HSEsol predicts that orthorhombic SiSn (001) [Pnnm] (10.6 Å film, hydrogen-capped) has an ionization potential of 5.0 eV. GGA-PBEsol predicts that As substituting for S (next to 4 Bi) in orthorhombic SrBi2S4 [Cmcm] (4.17% As) (remark: doubtful) has a calculated largest gap near E_F of 0.405 eV.